Task: estimate the PET-MAD-S 1.6 (machine-learned potential) result for In3BAs3Sb (Pmm2).
Answer: elastic Debye temperature θD 246.6 K

Task: estimate the PET-OMat-S (machine-learned potential) result for InGa₅P₄As₂ (P1).
Answer: elastic Debye temperature θD 352.9 K

Q: What does r2SCAN give for Sc₂Te₃ (C2/c)?
A: The elastic Debye temperature θD is 246.6 K.

Task: estimate the PBEsol result for ZrAgZn₂ (F4̄3m).
Answer: elastic Debye temperature θD 248.3 K